Calculated properties

FeMnNi6 (space group P4/mmm, no. 123) by RPBE -> magnetization M 1.3 μ_B/atom
Al5GaN6 (space group P-6m2, no. 187) by PET-OMat-S (machine-learned potential) -> elastic modulus C44 170.9 GPa, ν_H 0.256, v_L (polycrystal) 9.206 km s⁻¹, S-wave velocity of the polycrystalline material 5.273 km s⁻¹, elastic Debye temperature θ_D 803.9 K
Hg3S2Te (space group P3m1, no. 156) by DFT-PBEsol -> D_calc 7.735 g/cm^3, average nearest-neighbor distance 2.586 angstrom, length of lattice vector a 4.304 angstrom, c 10.62 angstrom, mean bond length between the Hg site and its 4 nearest neighbours 2.648 angstrom
BiGa2Sb (space group R3m, no. 160), fixed Al2SbBi cell by DFT-PBEsol -> density of states at the Fermi level 0.041 states/eV per atom